Task: estimate the optB88-vdW result for a (100)-oriented surface of PtNi3 (space group #139) (7.2 Å thick film) (remark: doubtful: it includes the strain energy of another functional's geometry).
Answer: surface energy 2.5 J/m²